Calculated properties

1. orthorhombic Ga3CoY4 in Pmm2, orthorhombic: r2SCAN shortest Co–Ga bond length 2.52 Å, distance between nearest gallium atoms 2.60 Å, shortest Y–Co bond length 2.97 Å, shortest Y–Ga bond length 3.01 Å
2. rhombohedral ULa3K3Se8 in R-3m, rhombohedral: r2SCAN+rVV10 mean net atomic charge of K from Bader analysis 0.81 e, mean net atomic charge of La from Bader analysis 1.86 e, mean net atomic charge of U from Bader analysis 2.00 e, mean net atomic charge of Se from Bader analysis -1.25 e
3. hexagonal Au4Hf3Ge2 in P-62m, hexagonal: r2SCAN lightness in the CIE L*a*b* color space 74, CIELAB a* 0.00, CIE b* -5, chroma in the CIE L*a*b* colour space 5
4. Ti5Ru4Zn in P4/mmm, 99Ru Mössbauer spectrum: r2SCAN average isomer shift relative to Ru metal 0.05 mm/s
5. hexagonal ZnCu6Ge in P-6m2, hexagonal: r2SCAN mean atomic volume 12.1 A^3/atom
6. Ba2Sr5 in C2/m: r2SCAN elastic stiffness C46 0.0 GPa
7. tetragonal Cu3AgCl4 in I-42m, tetragonal: r2SCAN formation energy from the elements -0.56 eV/atom
8. orthorhombic Ir5VTi6 in Cmmm, orthorhombic: r2SCAN wavelength of the reflectance dip 430 nm, R_min at the reflectivity dip 49 %
9. rhombohedral In7Mg2Ba3 in R-3m, rhombohedral: r2SCAN mean atomic volume 29.5 A^3/atom
10. orthorhombic Nb7B6C3 in Cmmm, orthorhombic: r2SCAN elastic stiffness C11 587 GPa, elastic stiffness C12 134 GPa, elastic stiffness C13 177 GPa, elastic stiffness C22 600 GPa, elastic stiffness C23 162 GPa, elastic stiffness C33 530 GPa
11. Ag5In2Ga4 in C2/m: r2SCAN mean Ag Bader volume 19.4 Å^3, mean In Bader volume 21.0 Å^3, mean Ga Bader volume 18.0 Å^3
12. monoclinic NbULiO6 in P21/c, monoclinic: r2SCAN m*_h,∥c 6.0 mₑ, b-axis hole effective mass 6.2 mₑ, m_h* (⊥ bc plane) 13 mₑ
13. monoclinic tantalum diarsenide in C2/m, monoclinic: r2SCAN mean net atomic charge of Ta from Bader analysis 1.40 e, mean net atomic charge of As from Bader analysis -0.70 e
14. rhombohedral NbBiRa2O6 in R-3, rhombohedral: HSE06 calculated band-gap energy 3.36 eV
15. Ti2MnIr2AgAl2 in P-4m2: r2SCAN abs(C_Q) for Mn 7.43 MHz, Mn NQR frequency ν_NQR (highest line) 2.23 MHz, V_zz at the Ag nucleus 1.60 ×10²¹ V/m², Ag-site field-gradient asymmetry parameter 0.00, V_zz at the Al nucleus -0.57 ×10²¹ V/m², Al-site field-gradient asymmetry parameter 0.32
16. triclinic C10H14B2CdCl4N2O4 in P-1, triclinic: HSE06 calculated direct gap E_g^dir 3.70 eV, calculated band gap with SOC 3.58 eV